{"formula": "rock-salt LuS", "sg": "Fm-3m", "case": "r2SCAN structure", "xc": "r2SCAN+SOC + Boltzmann transport with a constant mean free path", "remark": "not checked against measurements", "transverse ordinary magnetoresistance Δρ/ρ_0 (three-axis mean, B × mean free path = 100 T·nm) [%]": 0.46, "transverse ordinary magnetoresistance Δρ/ρ_0 (three-axis mean, B × mean free path = 1000 T·nm) [%]": 10, "longitudinal Lorentz-force magnetoresistance Δρ/ρ_0 (three-axis mean, B × mean free path = 100 T nm) [%]": 0.13, "longitudinal Lorentz-force magnetoresistance Δρ/ρ_0 (three-axis mean, B × mean free path = 1000 T nm) [%]": 1.5}
{"formula": "Heusler AlHfPd2", "sg": "No. 225", "case": "DFT-r2SCAN optimised crystal structure", "xc": "r2SCAN+SOC + Boltzmann transport with a constant mean free path", "remark": "not checked against measurements; the lattice has imaginary phonons at 295 K in one or more functionals", "transverse ordinary magnetoresistance Δρ/ρ_0 (three-axis mean, B × mean free path = 100 T·nm) [%]": 1.1, "transverse ordinary magnetoresistance Δρ/ρ_0 (three-axis mean, B × mean free path = 1000 T·nm) [%]": 41, "longitudinal Lorentz-force magnetoresistance Δρ/ρ_0 (three-axis mean, B × mean free path = 100 T nm) [%]": 0.59, "longitudinal Lorentz-force magnetoresistance Δρ/ρ_0 (three-axis mean, B × mean free path = 1000 T nm) [%]": 12}
{"formula": "Ga4YLi", "sg": "No. 187", "case": "DFT-r2SCAN optimised crystal structure", "xc": "PBEsol + Boltzmann transport with a constant mean free path", "remark": "not checked against measurements", "transverse ordinary magnetoresistance Δρ/ρ_0 (three-axis mean, B × mean free path = 100 T·nm) [%]": 2.5, "transverse ordinary magnetoresistance Δρ/ρ_0 (three-axis mean, B × mean free path = 1000 T·nm) [%]": 120, "longitudinal Lorentz-force magnetoresistance Δρ/ρ_0 (three-axis mean, B × mean free path = 100 T nm) [%]": 0.33, "longitudinal Lorentz-force magnetoresistance Δρ/ρ_0 (three-axis mean, B × mean free path = 1000 T nm) [%]": 6.1}
{"formula": "La3Ir2", "sg": "R-3", "case": "r2SCAN structure", "xc": "r2SCAN + Boltzmann transport with a constant mean free path", "remark": "not checked against measurements; the structure isn't fully relaxed", "transverse ordinary magnetoresistance Δρ/ρ_0 (three-axis mean, B × mean free path = 100 T·nm) [%]": 5.9, "transverse ordinary magnetoresistance Δρ/ρ_0 (three-axis mean, B × mean free path = 1000 T·nm) [%]": 120, "longitudinal Lorentz-force magnetoresistance Δρ/ρ_0 (three-axis mean, B × mean free path = 100 T nm) [%]": 3.8, "longitudinal Lorentz-force magnetoresistance Δρ/ρ_0 (three-axis mean, B × mean free path = 1000 T nm) [%]": 65}
{"formula": "La2C2Cl", "sg": "C2/c", "case": "r2SCAN structure, axes b < c < a", "xc": "r2SCAN + Boltzmann transport with a constant mean free path", "remark": "not checked against measurements", "transverse ordinary magnetoresistance Δρ/ρ_0 (three-axis mean, B × mean free path = 100 T·nm) [%]": 1.5, "transverse ordinary magnetoresistance Δρ/ρ_0 (three-axis mean, B × mean free path = 1000 T·nm) [%]": 40, "longitudinal Lorentz-force magnetoresistance Δρ/ρ_0 (three-axis mean, B × mean free path = 100 T nm) [%]": 1.6, "longitudinal Lorentz-force magnetoresistance Δρ/ρ_0 (three-axis mean, B × mean free path = 1000 T nm) [%]": 35}
{"formula": "Ru3ZrC", "sg": "No. 221", "case": "DFT-r2SCAN optimised crystal structure", "xc": "r2SCAN+SOC + Boltzmann transport with a constant mean free path", "remark": "not checked against measurements", "transverse ordinary magnetoresistance Δρ/ρ_0 (three-axis mean, B × mean free path = 100 T·nm) [%]": 0.37, "transverse ordinary magnetoresistance Δρ/ρ_0 (three-axis mean, B × mean free path = 1000 T·nm) [%]": 24, "longitudinal Lorentz-force magnetoresistance Δρ/ρ_0 (three-axis mean, B × mean free path = 100 T nm) [%]": 0.027, "longitudinal Lorentz-force magnetoresistance Δρ/ρ_0 (three-axis mean, B × mean free path = 1000 T nm) [%]": 0.88}
{"formula": "Cd4Pt2Sr", "sg": "No. 136", "case": "DFT-r2SCAN optimised crystal structure", "xc": "LAK + Boltzmann transport with a constant mean free path", "remark": "not checked against measurements", "transverse ordinary magnetoresistance Δρ/ρ_0 (three-axis mean, B × mean free path = 100 T·nm) [%]": 4.0, "transverse ordinary magnetoresistance Δρ/ρ_0 (three-axis mean, B × mean free path = 1000 T·nm) [%]": 73, "longitudinal Lorentz-force magnetoresistance Δρ/ρ_0 (three-axis mean, B × mean free path = 100 T nm) [%]": 1.4, "longitudinal Lorentz-force magnetoresistance Δρ/ρ_0 (three-axis mean, B × mean free path = 1000 T nm) [%]": 22}
{"formula": "Ti3AlC2", "sg": "P63/mmc", "case": "r2SCAN structure", "xc": "LAK + Boltzmann transport with a constant mean free path", "remark": "not checked against measurements", "transverse ordinary magnetoresistance Δρ/ρ_0 (three-axis mean, B × mean free path = 100 T·nm) [%]": 2.9, "transverse ordinary magnetoresistance Δρ/ρ_0 (three-axis mean, B × mean free path = 1000 T·nm) [%]": 60, "longitudinal Lorentz-force magnetoresistance Δρ/ρ_0 (three-axis mean, B × mean free path = 100 T nm) [%]": 1.1, "longitudinal Lorentz-force magnetoresistance Δρ/ρ_0 (three-axis mean, B × mean free path = 1000 T nm) [%]": 14}
{"formula": "InPtSc", "sg": "No. 189", "case": "DFT-r2SCAN optimised crystal structure", "xc": "r2SCAN + Boltzmann transport with a constant mean free path", "remark": "not checked against measurements", "transverse ordinary magnetoresistance Δρ/ρ_0 (three-axis mean, B × mean free path = 100 T·nm) [%]": 1.1, "transverse ordinary magnetoresistance Δρ/ρ_0 (three-axis mean, B × mean free path = 1000 T·nm) [%]": 24, "longitudinal Lorentz-force magnetoresistance Δρ/ρ_0 (three-axis mean, B × mean free path = 100 T nm) [%]": 0.49, "longitudinal Lorentz-force magnetoresistance Δρ/ρ_0 (three-axis mean, B × mean free path = 1000 T nm) [%]": 9.0}
{"formula": "Mo3TlTe3", "sg": "No. 176", "case": "DFT-r2SCAN optimised crystal structure", "xc": "PBEsol + Boltzmann transport with a constant mean free path", "remark": "not checked against measurements; without dispersion, so weakly bound layers or chains may lie too far apart; its Fermi surface is small, so slight doping could change this greatly", "transverse ordinary magnetoresistance Δρ/ρ_0 (three-axis mean, B × mean free path = 100 T·nm) [%]": 0.84, "transverse ordinary magnetoresistance Δρ/ρ_0 (three-axis mean, B × mean free path = 1000 T·nm) [%]": 58, "longitudinal Lorentz-force magnetoresistance Δρ/ρ_0 (three-axis mean, B × mean free path = 100 T nm) [%]": 0.52, "longitudinal Lorentz-force magnetoresistance Δρ/ρ_0 (three-axis mean, B × mean free path = 1000 T nm) [%]": 29}
{"formula": "Sn2Cu2Ca", "sg": "No. 12", "case": "r2SCAN-optimized geometry with lattice parameters b < c < a", "xc": "r2SCAN+SOC + Boltzmann transport with a constant mean free path", "remark": "not checked against measurements", "transverse ordinary magnetoresistance Δρ/ρ_0 (three-axis mean, B × mean free path = 100 T·nm) [%]": 1.0, "transverse ordinary magnetoresistance Δρ/ρ_0 (three-axis mean, B × mean free path = 1000 T·nm) [%]": 33, "longitudinal Lorentz-force magnetoresistance Δρ/ρ_0 (three-axis mean, B × mean free path = 100 T nm) [%]": 0.38, "longitudinal Lorentz-force magnetoresistance Δρ/ρ_0 (three-axis mean, B × mean free path = 1000 T nm) [%]": 14}
{"formula": "PbSc3C", "sg": "No. 221", "case": "DFT-r2SCAN optimised crystal structure", "xc": "r2SCAN + Boltzmann transport with a constant mean free path", "remark": "not checked against measurements", "transverse ordinary magnetoresistance Δρ/ρ_0 (three-axis mean, B × mean free path = 100 T·nm) [%]": 0.26, "transverse ordinary magnetoresistance Δρ/ρ_0 (three-axis mean, B × mean free path = 1000 T·nm) [%]": 11, "longitudinal Lorentz-force magnetoresistance Δρ/ρ_0 (three-axis mean, B × mean free path = 100 T nm) [%]": 0.055, "longitudinal Lorentz-force magnetoresistance Δρ/ρ_0 (three-axis mean, B × mean free path = 1000 T nm) [%]": 1.3}
{"formula": "Cu4Y3Ge4", "sg": "No. 71", "case": "r2SCAN-relaxed structure, a < b < c", "xc": "HSE06 + Boltzmann transport with a constant mean free path", "remark": "not checked against measurements", "transverse ordinary magnetoresistance Δρ/ρ_0 (three-axis mean, B × mean free path = 100 T·nm) [%]": 1.5, "transverse ordinary magnetoresistance Δρ/ρ_0 (three-axis mean, B × mean free path = 1000 T·nm) [%]": 38, "longitudinal Lorentz-force magnetoresistance Δρ/ρ_0 (three-axis mean, B × mean free path = 100 T nm) [%]": 0.49, "longitudinal Lorentz-force magnetoresistance Δρ/ρ_0 (three-axis mean, B × mean free path = 1000 T nm) [%]": 9.3}
{"formula": "Rh5Ge3", "sg": "Pbam", "case": "r2SCAN structure, axes c < a < b", "xc": "r2SCAN+SOC + Boltzmann transport with a constant mean free path", "remark": "not checked against measurements", "transverse ordinary magnetoresistance Δρ/ρ_0 (three-axis mean, B × mean free path = 100 T·nm) [%]": 2.2, "transverse ordinary magnetoresistance Δρ/ρ_0 (three-axis mean, B × mean free path = 1000 T·nm) [%]": 65, "longitudinal Lorentz-force magnetoresistance Δρ/ρ_0 (three-axis mean, B × mean free path = 100 T nm) [%]": 0.75, "longitudinal Lorentz-force magnetoresistance Δρ/ρ_0 (three-axis mean, B × mean free path = 1000 T nm) [%]": 16}
{"formula": "hexagonal close-packed lead", "case": "DFT-r2SCAN optimised crystal structure", "xc": "LAK + Boltzmann transport with a constant mean free path", "remark": "not checked against measurements", "transverse ordinary magnetoresistance Δρ/ρ_0 (three-axis mean, B × mean free path = 100 T·nm) [%]": 1.4, "transverse ordinary magnetoresistance Δρ/ρ_0 (three-axis mean, B × mean free path = 1000 T·nm) [%]": 28, "longitudinal Lorentz-force magnetoresistance Δρ/ρ_0 (three-axis mean, B × mean free path = 100 T nm) [%]": 0.77, "longitudinal Lorentz-force magnetoresistance Δρ/ρ_0 (three-axis mean, B × mean free path = 1000 T nm) [%]": 13}
{"formula": "Ni3B", "sg": "Pnma", "case": "r2SCAN structure, axes c < a < b", "xc": "LAK + Boltzmann transport with a constant mean free path", "remark": "not checked against measurements", "transverse ordinary magnetoresistance Δρ/ρ_0 (three-axis mean, B × mean free path = 100 T·nm) [%]": 2.0, "transverse ordinary magnetoresistance Δρ/ρ_0 (three-axis mean, B × mean free path = 1000 T·nm) [%]": 40, "longitudinal Lorentz-force magnetoresistance Δρ/ρ_0 (three-axis mean, B × mean free path = 100 T nm) [%]": 1.1, "longitudinal Lorentz-force magnetoresistance Δρ/ρ_0 (three-axis mean, B × mean free path = 1000 T nm) [%]": 21}
{"formula": "ReTiSi", "sg": "No. 189", "case": "DFT-r2SCAN optimised crystal structure", "xc": "PBEsol + Boltzmann transport with a constant mean free path", "remark": "not checked against measurements", "transverse ordinary magnetoresistance Δρ/ρ_0 (three-axis mean, B × mean free path = 100 T·nm) [%]": 1.0, "transverse ordinary magnetoresistance Δρ/ρ_0 (three-axis mean, B × mean free path = 1000 T·nm) [%]": 38, "longitudinal Lorentz-force magnetoresistance Δρ/ρ_0 (three-axis mean, B × mean free path = 100 T nm) [%]": 0.65, "longitudinal Lorentz-force magnetoresistance Δρ/ρ_0 (three-axis mean, B × mean free path = 1000 T nm) [%]": 16}
{"formula": "PtScP", "sg": "No. 62", "case": "r²SCAN meta-GGA geometry, axes labelled c, a, b from longest to shortest", "xc": "HSE06 + Boltzmann transport with a constant mean free path", "remark": "not checked against measurements; its Fermi surface is small, so slight doping could change this greatly", "transverse ordinary magnetoresistance Δρ/ρ_0 (three-axis mean, B × mean free path = 100 T·nm) [%]": 4.4, "transverse ordinary magnetoresistance Δρ/ρ_0 (three-axis mean, B × mean free path = 1000 T·nm) [%]": 180, "longitudinal Lorentz-force magnetoresistance Δρ/ρ_0 (three-axis mean, B × mean free path = 100 T nm) [%]": 1.4, "longitudinal Lorentz-force magnetoresistance Δρ/ρ_0 (three-axis mean, B × mean free path = 1000 T nm) [%]": 35}
{"formula": "MgZn2-type Os2Zr", "case": "DFT-r2SCAN optimised crystal structure", "xc": "LAK + Boltzmann transport with a constant mean free path", "remark": "not checked against measurements", "transverse ordinary magnetoresistance Δρ/ρ_0 (three-axis mean, B × mean free path = 100 T·nm) [%]": 2.4, "transverse ordinary magnetoresistance Δρ/ρ_0 (three-axis mean, B × mean free path = 1000 T·nm) [%]": 70, "longitudinal Lorentz-force magnetoresistance Δρ/ρ_0 (three-axis mean, B × mean free path = 100 T nm) [%]": 1.3, "longitudinal Lorentz-force magnetoresistance Δρ/ρ_0 (three-axis mean, B × mean free path = 1000 T nm) [%]": 30}
{"formula": "InPt4La", "sg": "No. 216", "case": "DFT-r2SCAN optimised crystal structure", "xc": "r2SCAN + Boltzmann transport with a constant mean free path", "remark": "not checked against measurements", "transverse ordinary magnetoresistance Δρ/ρ_0 (three-axis mean, B × mean free path = 100 T·nm) [%]": 1.0, "transverse ordinary magnetoresistance Δρ/ρ_0 (three-axis mean, B × mean free path = 1000 T·nm) [%]": 46, "longitudinal Lorentz-force magnetoresistance Δρ/ρ_0 (three-axis mean, B × mean free path = 100 T nm) [%]": 0.68, "longitudinal Lorentz-force magnetoresistance Δρ/ρ_0 (three-axis mean, B × mean free path = 1000 T nm) [%]": 32}
{"formula": "Cd4Pt2Ba", "sg": "No. 136", "case": "DFT-r2SCAN optimised crystal structure", "xc": "PBEsol + Boltzmann transport with a constant mean free path", "remark": "not checked against measurements", "transverse ordinary magnetoresistance Δρ/ρ_0 (three-axis mean, B × mean free path = 100 T·nm) [%]": 3.9, "transverse ordinary magnetoresistance Δρ/ρ_0 (three-axis mean, B × mean free path = 1000 T·nm) [%]": 73, "longitudinal Lorentz-force magnetoresistance Δρ/ρ_0 (three-axis mean, B × mean free path = 100 T nm) [%]": 1.4, "longitudinal Lorentz-force magnetoresistance Δρ/ρ_0 (three-axis mean, B × mean free path = 1000 T nm) [%]": 25}
{"formula": "Bi3Ba2", "sg": "No. 71", "case": "r2SCAN-relaxed structure, a < b < c", "xc": "LAK + Boltzmann transport with a constant mean free path", "remark": "not checked against measurements; without dispersion, so weakly bound layers or chains may lie too far apart", "transverse ordinary magnetoresistance Δρ/ρ_0 (three-axis mean, B × mean free path = 100 T·nm) [%]": 2.0, "transverse ordinary magnetoresistance Δρ/ρ_0 (three-axis mean, B × mean free path = 1000 T·nm) [%]": 46, "longitudinal Lorentz-force magnetoresistance Δρ/ρ_0 (three-axis mean, B × mean free path = 100 T nm) [%]": 1.3, "longitudinal Lorentz-force magnetoresistance Δρ/ρ_0 (three-axis mean, B × mean free path = 1000 T nm) [%]": 21}
{"formula": "Ir3ScSi7", "sg": "No. 167", "case": "DFT-r2SCAN optimised crystal structure", "xc": "PBEsol + Boltzmann transport with a constant mean free path", "remark": "not checked against measurements; its Fermi surface is small, so slight doping could change this greatly", "transverse ordinary magnetoresistance Δρ/ρ_0 (three-axis mean, B × mean free path = 100 T·nm) [%]": 2.2, "transverse ordinary magnetoresistance Δρ/ρ_0 (three-axis mean, B × mean free path = 1000 T·nm) [%]": 140, "longitudinal Lorentz-force magnetoresistance Δρ/ρ_0 (three-axis mean, B × mean free path = 100 T nm) [%]": 0.49, "longitudinal Lorentz-force magnetoresistance Δρ/ρ_0 (three-axis mean, B × mean free path = 1000 T nm) [%]": 12}
{"formula": "Ga3Ti2", "sg": "No. 83", "case": "DFT-r2SCAN optimised crystal structure", "xc": "r2SCAN+SOC + Boltzmann transport with a constant mean free path", "remark": "not checked against measurements", "transverse ordinary magnetoresistance Δρ/ρ_0 (three-axis mean, B × mean free path = 100 T·nm) [%]": 1.9, "transverse ordinary magnetoresistance Δρ/ρ_0 (three-axis mean, B × mean free path = 1000 T·nm) [%]": 56, "longitudinal Lorentz-force magnetoresistance Δρ/ρ_0 (three-axis mean, B × mean free path = 100 T nm) [%]": 0.69, "longitudinal Lorentz-force magnetoresistance Δρ/ρ_0 (three-axis mean, B × mean free path = 1000 T nm) [%]": 18}
{"formula": "rock-salt LuTe", "sg": "Fm-3m", "case": "r2SCAN structure", "xc": "LAK + Boltzmann transport with a constant mean free path", "remark": "not checked against measurements; without dispersion, so weakly bound layers or chains may lie too far apart; the lattice has imaginary phonons at 295 K in one or more functionals", "transverse ordinary magnetoresistance Δρ/ρ_0 (three-axis mean, B × mean free path = 100 T·nm) [%]": 0.80, "transverse ordinary magnetoresistance Δρ/ρ_0 (three-axis mean, B × mean free path = 1000 T·nm) [%]": 14, "longitudinal Lorentz-force magnetoresistance Δρ/ρ_0 (three-axis mean, B × mean free path = 100 T nm) [%]": 0.47, "longitudinal Lorentz-force magnetoresistance Δρ/ρ_0 (three-axis mean, B × mean free path = 1000 T nm) [%]": 3.4}
{"formula": "Au5Ba", "sg": "No. 191", "case": "DFT-r2SCAN optimised crystal structure", "xc": "r2SCAN+SOC + Boltzmann transport with a constant mean free path", "remark": "not checked against measurements", "transverse ordinary magnetoresistance Δρ/ρ_0 (three-axis mean, B × mean free path = 100 T·nm) [%]": 3.0, "transverse ordinary magnetoresistance Δρ/ρ_0 (three-axis mean, B × mean free path = 1000 T·nm) [%]": 73, "longitudinal Lorentz-force magnetoresistance Δρ/ρ_0 (three-axis mean, B × mean free path = 100 T nm) [%]": 1.5, "longitudinal Lorentz-force magnetoresistance Δρ/ρ_0 (three-axis mean, B × mean free path = 1000 T nm) [%]": 29}
{"formula": "PbMgCa", "sg": "No. 62", "case": "r²SCAN meta-GGA geometry, axes labelled c, a, b from longest to shortest", "xc": "r2SCAN+SOC + Boltzmann transport with a constant mean free path", "remark": "not checked against measurements; its Fermi surface is small, so slight doping could change this greatly", "transverse ordinary magnetoresistance Δρ/ρ_0 (three-axis mean, B × mean free path = 100 T·nm) [%]": 3.0, "transverse ordinary magnetoresistance Δρ/ρ_0 (three-axis mean, B × mean free path = 1000 T·nm) [%]": 110, "longitudinal Lorentz-force magnetoresistance Δρ/ρ_0 (three-axis mean, B × mean free path = 100 T nm) [%]": 0.39, "longitudinal Lorentz-force magnetoresistance Δρ/ρ_0 (three-axis mean, B × mean free path = 1000 T nm) [%]": 6.6}
{"formula": "Pb3Lu", "sg": "No. 221", "case": "DFT-r2SCAN optimised crystal structure", "xc": "HSE06 + Boltzmann transport with a constant mean free path", "remark": "not checked against measurements", "transverse ordinary magnetoresistance Δρ/ρ_0 (three-axis mean, B × mean free path = 100 T·nm) [%]": 2.9, "transverse ordinary magnetoresistance Δρ/ρ_0 (three-axis mean, B × mean free path = 1000 T·nm) [%]": 54, "longitudinal Lorentz-force magnetoresistance Δρ/ρ_0 (three-axis mean, B × mean free path = 100 T nm) [%]": 2.1, "longitudinal Lorentz-force magnetoresistance Δρ/ρ_0 (three-axis mean, B × mean free path = 1000 T nm) [%]": 29}
{"formula": "PtCaGe2", "sg": "No. 71", "case": "r2SCAN-relaxed structure, a < b < c", "xc": "LAK + Boltzmann transport with a constant mean free path", "remark": "not checked against measurements", "transverse ordinary magnetoresistance Δρ/ρ_0 (three-axis mean, B × mean free path = 100 T·nm) [%]": 2.1, "transverse ordinary magnetoresistance Δρ/ρ_0 (three-axis mean, B × mean free path = 1000 T·nm) [%]": 52, "longitudinal Lorentz-force magnetoresistance Δρ/ρ_0 (three-axis mean, B × mean free path = 100 T nm) [%]": 1.2, "longitudinal Lorentz-force magnetoresistance Δρ/ρ_0 (three-axis mean, B × mean free path = 1000 T nm) [%]": 26}
{"formula": "Al8Cu4Ca", "sg": "No. 139", "case": "DFT-r2SCAN optimised crystal structure", "xc": "PBEsol + Boltzmann transport with a constant mean free path", "remark": "not checked against measurements", "transverse ordinary magnetoresistance Δρ/ρ_0 (three-axis mean, B × mean free path = 100 T·nm) [%]": 3.9, "transverse ordinary magnetoresistance Δρ/ρ_0 (three-axis mean, B × mean free path = 1000 T·nm) [%]": 90, "longitudinal Lorentz-force magnetoresistance Δρ/ρ_0 (three-axis mean, B × mean free path = 100 T nm) [%]": 1.6, "longitudinal Lorentz-force magnetoresistance Δρ/ρ_0 (three-axis mean, B × mean free path = 1000 T nm) [%]": 20}
{"formula": "OsTiP", "sg": "No. 189", "case": "DFT-r2SCAN optimised crystal structure", "xc": "HSE06 + Boltzmann transport with a constant mean free path", "remark": "not checked against measurements", "transverse ordinary magnetoresistance Δρ/ρ_0 (three-axis mean, B × mean free path = 100 T·nm) [%]": 1.6, "transverse ordinary magnetoresistance Δρ/ρ_0 (three-axis mean, B × mean free path = 1000 T·nm) [%]": 30, "longitudinal Lorentz-force magnetoresistance Δρ/ρ_0 (three-axis mean, B × mean free path = 100 T nm) [%]": 0.65, "longitudinal Lorentz-force magnetoresistance Δρ/ρ_0 (three-axis mean, B × mean free path = 1000 T nm) [%]": 12}
{"formula": "orthorhombic Ni3Sb", "case": "r2SCAN-relaxed structure, a < c < b", "xc": "LAK + Boltzmann transport with a constant mean free path", "remark": "not checked against measurements", "transverse ordinary magnetoresistance Δρ/ρ_0 (three-axis mean, B × mean free path = 100 T·nm) [%]": 1.4, "transverse ordinary magnetoresistance Δρ/ρ_0 (three-axis mean, B × mean free path = 1000 T·nm) [%]": 33, "longitudinal Lorentz-force magnetoresistance Δρ/ρ_0 (three-axis mean, B × mean free path = 100 T nm) [%]": 0.94, "longitudinal Lorentz-force magnetoresistance Δρ/ρ_0 (three-axis mean, B × mean free path = 1000 T nm) [%]": 18}